Calculated properties

| Formula | Space group | System | Theory | Distance from the K atom to its nearest neighbour, As (charge +1) [Å] | Displacement of the K atom from the lattice site (charge +1) [Å] | Distance from the K atom to its nearest neighbour, As (charge 0) [Å] | Displacement of the K atom from the lattice site (charge 0) [Å] | Distance from the K atom to its nearest neighbour, As (charge -1) [Å] | Displacement of the K atom from the lattice site (charge -1) [Å] |
|---|---|---|---|---|---|---|---|---|---|
| luzonite Ga3AlAs4 | P-43m | K on Ga's site, an ordered alloy | DD-RSH-CAM | 2.93 | 1.05 | 2.87 | 0.87 | 2.85 | 0.93 |